Simulation summary

Calculations on V [Im-3m] ([111] tensile deformation with full transverse and shear relaxation) with r²SCAN yield a transverse strain along [1-10] at 1% tensile strain of -0.5 %, a transverse strain along [1-10] at 2.5% tensile strain of -1.1 %, a transverse strain along [1-10] at 5% tensile strain of -2.1 %, a transverse strain along [1-10] at 5.6% tensile strain of -2.4 %, a transverse strain along [1-10] at 6.2% tensile strain of -2.7 % and a transverse strain along [1-10] at 6.9% tensile strain of -3.0 %.
With r²SCAN, we obtain for an ordered alloy with Cu on 1 of 16 W sites in W [Im-3m] (charge-neutral W15Cu cell with Pm-3m symmetry, uniaxial tensile loading along [100], all other stress components relaxed to zero) an ε_trans (⊥ load, ⊥ [010]) at ε_axial = +1% of -0.3 %, an ε_trans (⊥ load, ⊥ [010]) at ε_axial = +2.5% of -0.7 %, an ε_trans (⊥ load, ⊥ [010]) at ε_axial = +5% of -1.4 %, an ε_trans (⊥ load, ⊥ [010]) at ε_axial = +7.5% of -2.2 %, an ε_trans (⊥ load, ⊥ [010]) at ε_axial = +10% of -3.0 % and an ε_trans (⊥ load, ⊥ [010]) at ε_axial = +12.5% of -3.9 %.
With r²SCAN, we obtain for an ordered alloy with Ga on 1 of 16 Ge sites in Ge [Fd-3m] (Ge15Ga (R3m), uncharged cell, stretched in the [111] direction with all other strains free to relax) a transverse strain along [1-10] at 1% tensile strain of -0.3 %, a transverse strain along [1-10] at 2.5% tensile strain of -0.5 %, a transverse strain along [1-10] at 5% tensile strain of -0.9 %, a transverse strain along [1-10] at 7.5% tensile strain of -1.2 %, a transverse strain along [1-10] at 10% tensile strain of -1.4 % and a transverse strain along [1-10] at 12.5% tensile strain of -1.5 %.
Calculations on LiF [Fm-3m] (in tension along [110], other stresses relaxed) with r²SCAN (remark: past the first instability in r2SCAN) yield a transverse strain along [001] at 30% tensile strain of -7.9 %, a transverse strain along [001] at 32.5% tensile strain of -8.3 % and a transverse strain along [001] at 35% tensile strain of -8.7 %.